Simulation summary

Formula  Symmetry  Case  Theory  Remark  Result
VFePt2  Pmmn  -  BEEF-vdW  doubtful  density of states within about 0.2 eV of the Fermi energy 0.642 states/eV per atom; near-EF spin polarization -24.83 %; maximum local spin moment 2.686 μ_B
Ta2VC2  R-3m  -  DFT-PBEsol  -  density of states within about 0.2 eV of the Fermi energy 0.389 states/eV per atom
intermetallic Sr2In3Bi2(1 0 0) surface  C2/m, no. 12  thickness t = 16.8 Å  DFT-HSE06  -  density of states within about 0.2 eV of the Fermi energy 0.351 states/eV per atom
Co6BSn2(1 1 1) surface  Fm-3m, no. 225  thickness t = 12.9 Å  r2SCAN+rVV10  -  density of states within about 0.2 eV of the Fermi energy 0.444 states/eV per atom; near-EF spin polarization -24.80 %; maximum local spin moment 1.670 μ_B
intermetallic Ir3Rh(0001) surface  P63/mmc, no. 194  thickness t = 6.6 Å  DFT-r2SCAN  -  density of states within about 0.2 eV of the Fermi energy 1.690 states/eV per atom
magnesium silver germanide Mg4Ag3Ge  R-3m, no. 166  -  HSE12s  -  density of states within about 0.2 eV of the Fermi energy 0.260 states/eV per atom
intermetallic IrNi(10-10) surface  R-3m, no. 166  thickness t = 6.1 Å  DFT-HSE06  -  density of states within about 0.2 eV of the Fermi energy 0.664 states/eV per atom
intermetallic Au4Sn2Bi3(0 1 0) surface  C2/m, no. 12  thickness t = 4.2 Å  DFT-HSE06  -  density of states within about 0.2 eV of the Fermi energy 0.451 states/eV per atom
intermetallic IrPt3Ni3(0001) surface  R-3, no. 148  thickness t = 8.6 Å  DFT (LDA)  -  density of states within about 0.2 eV of the Fermi energy 1.825 states/eV per atom; near-EF spin polarization -25.08 %; maximum local spin moment 0.614 μ_B
tin antimonide SnSb3  R-3m, no. 166  -  r2SCAN-L  -  density of states within about 0.2 eV of the Fermi energy 0.296 states/eV per atom
IrRh2In4  R-3m  (10-11) surface, 7.7 Å film  DFT-r2SCAN  -  density of states within about 0.2 eV of the Fermi energy 0.602 states/eV per atom
intermetallic LiCeSn2(0 0 1) surface  Cmcm, no. 63  thickness t = 6.8 Å  PBEsol+SOC  -  density of states within about 0.2 eV of the Fermi energy 2.697 states/eV per atom
intermetallic CaZrIr2Al  I-4m2, no. 119  -  DFT-HSE06  -  density of states within about 0.2 eV of the Fermi energy 0.375 states/eV per atom
niobium nickel arsenide NbNiAs  -  film, in (100) orientation,, with a thickness of about 9 Å  MS1  -  density of states within about 0.2 eV of the Fermi energy 0.655 states/eV per atom
CoPt2Cu2  R3m  (11-20) surface, 5.3 Å film  DFT-HSE06  -  density of states within about 0.2 eV of the Fermi energy 0.242 states/eV per atom; near-EF spin polarization 4.56 %; maximum local spin moment 2.397 μ_B
intermetallic V5W2Cr  I4/mmm, no. 139  -  DFT-r2SCAN  -  density of states within about 0.2 eV of the Fermi energy 1.097 states/eV per atom
intermetallic La3Pt2NiSn3  -  film, in (10-10) orientation,, thickness t ≈ 13 Å (ordered-cell indices), Y substitution at the outermost La sites  DFT-PBEsol  -  density of states within about 0.2 eV of the Fermi energy 0.534 states/eV per atom
Sc2In2S  R-3m  (11-20) surface, 3.5 Å film  DFT (LDA)  -  density of states within about 0.2 eV of the Fermi energy 1.169 states/eV per atom
zirconium titanium arsenide Zr3TiAs4  P3m1, no. 156  (11-20) face, thickness t = 7.5 Å  DFT-r2SCAN  -  density of states within about 0.2 eV of the Fermi energy 0.631 states/eV per atom
intermetallic NbWMo3(1 0 0) surface  I4mm, no. 107  thickness t = 11.1 Å  rev-vdW-DF2  -  density of states within about 0.2 eV of the Fermi energy 0.905 states/eV per atom
Ta4CoSi  P4/mcc  (101) surface, 7.7 Å film  DFT-PBEsol  -  density of states within about 0.2 eV of the Fermi energy 0.964 states/eV per atom
LaZnGe2  Cmcm  -  WC  -  density of states within about 0.2 eV of the Fermi energy 0.346 states/eV per atom
Sc3AuAl2  P4/mmm  (110) surface, 12.0 Å film  AM05  -  density of states within about 0.2 eV of the Fermi energy 0.853 states/eV per atom
L12 AgCu3(1 1 1) surface  Pm-3m, no. 221  thickness t = 8.6 Å  DFT-r2SCAN  -  density of states within about 0.2 eV of the Fermi energy 0.250 states/eV per atom
silver(II) trifluoromethanesulfonate (AgC2S2O6F6)  P-1, no. 2  2D form, 1 monolayer  rVV10  -  density of states within about 0.2 eV of the Fermi energy 0.149 states/eV per atom
TaWCN(11-20) surface  P-6m2, no. 187  thickness t = 7.3 Å  r2SCAN+SOC  -  density of states within about 0.2 eV of the Fermi energy 0.493 states/eV per atom
CoPt2Ni2  R3m  -  DFT-PBEsol  -  density of states within about 0.2 eV of the Fermi energy 1.335 states/eV per atom; near-EF spin polarization -64.33 %; Hill shear modulus 103.8 GPa; VRH Young's modulus 273.1 GPa; elastic constant C11 444.8 GPa; elastic constant C12 178.5 GPa
intermetallic Mo6Ag(0 1 0) surface  Fmmm, no. 69  thickness t = 6.6 Å  DFT-PBEsol  -  density of states within about 0.2 eV of the Fermi energy 0.974 states/eV per atom
Ti4RhCo  P4/mmm  -  DFT-HSE06  -  density of states within about 0.2 eV of the Fermi energy 0.480 states/eV per atom; near-EF spin polarization 13.06 %; maximum local spin moment 1.615 μ_B
LaScC  Pmmn  (010) surface, 9.2 Å film  vdW-DF3-opt1  -  density of states within about 0.2 eV of the Fermi energy 1.037 states/eV per atom
intermetallic Y2FeGa6(1 1 1) surface  Fm-3m, no. 225  thickness t = 14.8 Å  DFT-r2SCAN  -  density of states within about 0.2 eV of the Fermi energy 0.307 states/eV per atom; near-EF spin polarization -5.12 %; maximum local spin moment 2.621 μ_B
TaMo2S3Se3  Cm, no. 8  2D form, 1 monolayer  HSE06+D3(BJ)  -  density of states within about 0.2 eV of the Fermi energy 0.231 states/eV per atom